At the PBEsol level, a neutral vacant selenium site (site 1 of 7) in trigonal Cd8SSe7 [No. 156] (48-site supercell, all Δμ = 0 relative to the elemental phases) shows an E_form of 2.71 eV.